Calculations on Y5As4Te (space group Immm) with r2SCAN+rVV10 yield an ε2 at 3 eV excluding the intraband (Drude) term of 9.8 and an ε2 at 5 eV excluding the intraband (Drude) term of 9.5.